Compound  Symmetry  System  Theory  Remark  Lowest stable charge [e]
zircon-type HfSiO₄  -  N(O)  DFT-HSE06  shallow levels aren't counted  -1
diamond cubic Si  #227  nearest-neighbor Siᵢ–Sb(Si) pair  DFT-HSE06  the host may rearrange around Sb_Si–Si_i(-1); shallow levels aren't counted  -1
m-HfO₂  -  nearest-neighbor Fᵢ–Al(Hf) pair  DFT-HSE06  Al_Hf–F_i can rearrange into a lower defect; shallow levels aren't counted  -2
monoclinic ZnGaInO₄  #10  nearest-neighbor Hᵢ–W(In) pair, an ordered alloy  DFT-HSE06  shallow levels aren't counted  2
zinc blende Si₀.₅Ge₀.₅  #216  nearest-neighbor Oᵢ–v(Ge) pair, an ordered alloy  DFT-HSE06  v_Ge–O_i(-2) can rearrange into a lower defect; the host may rearrange around v_Ge–O_i(-2); v_Ge–O_i can rearrange into a lower defect; shallow levels aren't counted  -2
beta-Ga₂O₃  -  nearest-neighbor v(Ga)–In(Ga) pair  DFT-HSE06  In_Ga–v_Ga(-3) may not be converged; In_Ga–v_Ga can rearrange into a lower defect; shallow levels aren't counted  -3
theta-Al2O3  C2/m  Si on Al's site next to a vacancy of Al  DFT-HSE06  shallow levels aren't counted  -2
cubic GaSb  -  nearest-neighbor v(Sb)–Si(Sb) pair  DFT-HSE06  Si_Sb–v_Sb(-2) can rearrange into a lower defect; the host may rearrange around Si_Sb–v_Sb(-2); Si_Sb–v_Sb can rearrange into a lower defect; shallow levels aren't counted  -2